Calculated properties

Cu$_2$O(100) with 5.6 bridging OH per nm² (a model of copper's native oxide), carrying the product of O-H* + MoF$_6$ → O-MoF$_5$* + HF, H2 adsorbed, cell footprint 1.43 nm² / transition-state theory on r2SCAN+rVV10 (remark: not checked against measurements; the precursor's own reaction is doubtful) / log10 of the prefactor of molecular desorption in s⁻¹ (250 °C) 12.6 / log10 of the rate constant of molecular desorption in s⁻¹ (150 °C) 12.9 / log10 of the rate constant of molecular desorption in s⁻¹ (250 °C) 12.8 / log10 of the rate constant of molecular desorption in s⁻¹ (350 °C) 12.8 / log10 of the rate constant of molecular desorption in s⁻¹ (450 °C) 12.7
bare W(110), H2 adsorbed on a full inhibitor layer of N,N-dimethylaniline (bound by PhNMe2 → C8H10N* + ½ H2; 2.0 per nm²), 1.48 nm² cell / transition-state theory on r2SCAN+rVV10 (remark: this method missed its lab check on layers' densities and losses) / log10 of the prefactor of molecular desorption in s⁻¹ (250 °C) 12.8 / log10 of the rate constant of molecular desorption in s⁻¹ (250 °C) 12.9 / log10 of the rate constant of molecular desorption in s⁻¹ (350 °C) 12.9 / log10 of the rate constant of molecular desorption in s⁻¹ (450 °C) 12.9
amorphous Ta$_2$O$_5$ film surface with an areal OH density of 4.7/nm², MoCl5 adsorbed on a full inhibitor layer of acetic acid (bound by AcOH + OH* → C2H3O2* + H2O; 3.9 per nm²), cell footprint 1.27 nm² / transition-state theory on r2SCAN+rVV10 (remark: not checked against measurements; one patch of a glass that a learned potential made; the slab has a lower form; with estimated vibrations) / log10 of the prefactor of molecular desorption in s⁻¹ (400 °C) 17.4
uncovered cubic TaN(100) in a distorted form, HfCl4 adsorbed on a full inhibitor layer of bis(dimethylamino)dimethylsilane (bound by SiMe2(NMe2)2 → SiC4H12N* + C2H6N*; 1.3 per nm²), less one molecule per cell,, cell footprint 1.54 nm² / transition-state theory on r2SCAN+rVV10 (remark: not checked against measurements; its electronic state is in doubt; the ideal slab's distortion is peculiar to this cell; with estimated vibrations) / log10 of the prefactor of molecular desorption in s⁻¹ (250 °C) 18.0
TiN(111), with a full layer of O in the places of the next N, and H on one O in three, carrying the product of O-H* + Ru(acac)2(CO)2 → O-Ru(acac)(CO)2* + Hacac, H2 adsorbed, cell footprint 1.62 nm² / transition-state theory on r2SCAN+rVV10 (remark: not checked against measurements; the precursor's own reaction is doubtful) / log10 of the prefactor of molecular desorption in s⁻¹ (250 °C) 12.6 / log10 of the rate constant of molecular desorption in s⁻¹ (150 °C) 12.9 / log10 of the rate constant of molecular desorption in s⁻¹ (250 °C) 12.9 / log10 of the rate constant of molecular desorption in s⁻¹ (350 °C) 12.8 / log10 of the rate constant of molecular desorption in s⁻¹ (450 °C) 12.8
AlN(0001), with NH2 on three in four of the top Al atoms and NH3 on the rest, carrying the product of Ru(PhEt)(Et-chd) → Ru(PhEt)* + Et-chd, H2 adsorbed, cell footprint 1.00 nm² / transition-state theory on r2SCAN+rVV10 (remark: not checked against measurements; includes a rearrangement of the surface; the polar slab has an unscreened field; the precursor's own reaction is doubtful) / log10 of the prefactor of molecular desorption in s⁻¹ (250 °C) 12.2 / log10 of the rate constant of molecular desorption in s⁻¹ (150 °C) 12.6 / log10 of the rate constant of molecular desorption in s⁻¹ (250 °C) 12.5 / log10 of the rate constant of molecular desorption in s⁻¹ (350 °C) 12.5 / log10 of the rate constant of molecular desorption in s⁻¹ (450 °C) 12.4
clean platinum (111) surface, HfCl4 adsorbed on a full inhibitor layer of aniline (bound by aniline → aniline*; 1.8 per nm²), cell footprint 1.67 nm² / transition-state theory on r2SCAN+rVV10 (remark: not checked against measurements; it binds more strongly between the inhibitors; rates may be too high at low temperature; with estimated vibrations) / log10 of the prefactor of molecular desorption in s⁻¹ (250 °C) 17.2 / log10 of the rate constant of molecular desorption in s⁻¹ (150 °C) 2.4 / log10 of the rate constant of molecular desorption in s⁻¹ (250 °C) 5.2 / log10 of the rate constant of molecular desorption in s⁻¹ (350 °C) 7.1
clean copper (111) surface, MoO2Cl2 adsorbed on a full inhibitor layer of butanethiol (bound by BuSH → C4H9S* + ½ H2; 6.1 per nm²), less one molecule per cell,, cell footprint 1.48 nm² / transition-state theory on r2SCAN+rVV10 (remark: not checked against measurements; the inhibitors move aside, over an unknown barrier; with estimated vibrations) / log10 of the prefactor of molecular desorption in s⁻¹ (400 °C) 17.4 / log10 of the rate constant of molecular desorption in s⁻¹ (550 °C) 10.0
clean ruthenium (0001) surface, AlCl3 adsorbed on a full inhibitor layer of (dimethylamino)trimethylsilane (bound by SiMe3(NMe2) → SiC5H14N* + ½ H2; 1.9 per nm²), cell footprint 1.57 nm² / transition-state theory on r2SCAN+rVV10 (remark: not checked against measurements; the inhibitors move aside, over an unknown barrier; with estimated vibrations) / log10 of the prefactor of molecular desorption in s⁻¹ (250 °C) 17.1
methylated a-SiO$_2$ slab modeling SiOCH, bearing 2.8 Si-CH$_3$ groups and 1.4 OH groups per nm², H2 adsorbed on a full inhibitor layer of butanoic acid (bound by nPrCOOH + OH* → C4H7O2* + H2O; 0.7 per nm²), cell footprint 1.45 nm² / transition-state theory on r2SCAN+rVV10 (remark: this method missed its lab check on layers' densities and losses; one patch of a glass that a learned potential made; the slab may have a lower form) / log10 of the prefactor of molecular desorption in s⁻¹ (250 °C) 12.2 / log10 of the rate constant of molecular desorption in s⁻¹ (150 °C) 12.2 / log10 of the rate constant of molecular desorption in s⁻¹ (250 °C) 12.2 / log10 of the rate constant of molecular desorption in s⁻¹ (350 °C) 12.2 / log10 of the rate constant of molecular desorption in s⁻¹ (450 °C) 12.1
a-MoO$_3$ surface (4.1 OH nm⁻²) representing the native oxide of molybdenum, H2 adsorbed on a full inhibitor layer of butylphosphonic acid (bound by BuPO3H2 + OH* → PC4H10O3* + H2O; 3.4 per nm²), cell footprint 1.46 nm² / transition-state theory on r2SCAN+rVV10 (remark: this method missed its lab check on layers' densities and losses; one patch of a glass that a learned potential made; the reference surface relaxed to a lower form) / log10 of the prefactor of molecular desorption in s⁻¹ (250 °C) 12.7 / log10 of the rate constant of molecular desorption in s⁻¹ (150 °C) 12.9 / log10 of the rate constant of molecular desorption in s⁻¹ (250 °C) 12.9 / log10 of the rate constant of molecular desorption in s⁻¹ (350 °C) 12.8 / log10 of the rate constant of molecular desorption in s⁻¹ (450 °C) 12.8